First-principles data

When a monoclinic BiGaO4(021) slab (space group No. 13) is calculated with r2SCAN meta-GGA (remark: may be polar), the surface energy is 1.22 J/m2.

When a monoclinic AgI4In(100) slab (space group No. 13) is calculated with r2SCAN+rVV10, the surface energy is 0.22 J/m2.

When a monoclinic IrNbO6Sr2(110) slab (space group No. 12) is calculated with r2SCAN meta-GGA, the surface energy is 1.56 J/m2.

We ran r2SCAN+rVV10 on the (001) surface of MoGa2 (space group Fddd) and found that its surface energy is 1.86 J/m2.